Calculated properties

formula  space group  case  method  remark  result  experimental value
CuLaSi  P6₃/mmc  -  HSE06  -  lowest optical phonon frequency at Γ (imaginary shown as negative) 84.55 cm⁻¹  -
AlIn₂N₃  P3m1  biaxially strained by -2% in the (0001) plane  M06-HF  -  calculated band gap E_g 7.56 eV  -
CsHO  Cmc2₁  biaxially strained by +1.5% in the (001) plane  r2SCAN+D3(BJ)  -  V/N 18.4 Å^3/atom  -
Al₃GaAsSb₃  Amm2  -  PBE0  -  V/N 27.6 Å^3/atom  -
Na₃ClF₂  P3̄m1  -  PET-MAD-S 1.6 (machine-learned potential)  without LO-TO splitting  highest optical phonon frequency at Γ 320 cm⁻¹  -
Sc2Rh3Ge  R-3m  -  PBEsol  -  ρ(300 K) 41.0 μΩ-cm  -
GeSi₇  R3  -  r²SCAN  -  calculated density 3.002 g cm⁻³; average distance from each atom to its closest neighbor 2.330 Å; lattice constant a 9.448 Å; lattice parameter c 5.779 Å; Ge-site bond length averaged over the 5 nearest neighbours 2.618 Å  -
AlGaN₂  I4̄2d  ε_biax = +2.4% in the (100) plane, all other strains zero  CHGNet 0.3.0+D3(BJ) (machine-learned potential)  -  energy relative to the unstrained structure 16.01 meV per atom; average in-plane stress (tensile positive) 8.893 GPa  -
Ni2Al  Fd-3m  on the lattice of Ni2In  PBEsol  without LO-TO splitting  highest optical phonon frequency at Γ 333 cm⁻¹  -
LuNa₃Br₆  R3  -  r²SCAN  -  lowest optical phonon frequency at Γ (imaginary shown as negative) 49.84 cm⁻¹  -
In₆P₅As  C222  -  HSE06  -  calculated band gap E_g 1.18 eV  -
ZnRhIrTa  I4̄m2  uniaxial [001] strain of -0.75%  PBEsol+DMFT  -  long-time d-shell moment in the paramagnet (maximum over sites) 0.000 μ_B; instantaneous d-shell moment (maximum over sites) 1.187 μ_B; m*/m_band 1.030  -
body-centered tetragonal ZnO  -  -  evGW0@r2SCAN  -  calculated minimum direct energy gap 2.736 eV  ZnO (P63mc): band gap 3.44 eV
gamma′-GaSe  R-3m  -  MS2  -  calculated band gap E_g 1.34 eV  GaSe (layered): band gap 2.05 eV
B₅PAsSb₃  R3m  -  HSE06  -  lattice constant a 3.542 Å; lattice parameter c 43.44 Å; calculated density 5.544 g cm⁻³; average distance from each atom to its closest neighbor 2.106 Å; smallest first-neighbour distance of boron 1.937 Å; d_max from B to its first coordination shell 2.278 Å  -
Y2In2Se3S3  Cm  -  r2SCAN+D3(BJ)-ATM  -  E_f -1.52 eV atom⁻¹  -